## Ba3Cu2CN4 [P-4m2]
r2SCAN results
density: 5.43 g cm⁻³
energy relative to competing phases: 59 meV per atom
cohesive energy per atom: 4.68 eV atom⁻¹